DFT results

Compound; Space group; Functional; E_f [eV per atom]
Y2O(PO4)F; Cc; r²SCAN; -3.52
Y2Mn3Fe; R-3m; r²SCAN; 0.02